Computed values

compound & method & remark & r(Ta-C), leaving ligand, reactant geometry [Å] & summed Wiberg-Mayer bond order to the departing ligand & relaxed force constant of the breaking bond [N/m] & total Bader charge of the departing ligand in the reactant complex [e] & electronic dissociation energy to unrelaxed fragments [kJ mol⁻¹] \\
\hline
gas-phase reaction TaEt3 → TaEt2 + Et & PBE0-D3(BJ) & a ground state's spin is unsure & 2.050 & 1.05 & 174 & -0.49 & 343 \\
gas-phase reaction TaPhF4 → TaF4 + Ph & PBE0-D3(BJ) & - & 2.117 & 0.91 & 247 & -0.35 & 394 \\
gas-phase reaction Ta(NtBu)Et3 → Ta(NtBu)Et2 + Et & PBE0-D3(BJ) & - & 2.157 & 0.85 & 209 & -0.50 & 365 \\